{"compound": "a-InGaZnO4 at a low density of 5.24 g/cm³", "system": "O atom (of a hydroxyl; neighbours Zn at 1.96 Å (which has 4 O), In at 2.13 Å (5 O); H at 0.966 Å; 0.97 Å from the defect) at interstitial H (charge +1; as a hydroxyl; nearest metals Zn at 2.5 Å, In at 2.7 Å, Ga at 3.2 Å, Ga at 3.4 Å and Zn at 3.5 Å)", "method": "LAK with a full core hole on r²SCAN geometries", "remark": "such values missed their lab check; a learned potential made the glass", "shift of the onset of the O K-edge absorption (relative to the same atom without the defect) [eV]": 2.16, "shift of the centroid of the O K-edge absorption (relative to the same atom without the defect) [eV]": 0.87}